First-principles data

When the reaction O-SiH2(NHtBu)* + OH → O-SiH2(OH)* + NHtBu (ligand's substitution by a radical; following O-H* + SiH2(NHtBu)2 → O-SiH2(NHtBu)* + tBuNH2; the grafted Si is bonded to one O of the surface) on α-cristobalite SiO2(101) surface with a single-silanol density of 4.9 nm⁻² (cell cross-section 1.63 nm² parallel to the surface) is calculated with r²SCAN+rVV10 (remark: not checked against measurements; no saddle was found), the E_act, measured from the start of the reaction coordinate is 0.00 eV and the energetic span of the reaction path, desorption included (largest rise from any state to a later one) is 0.91 eV.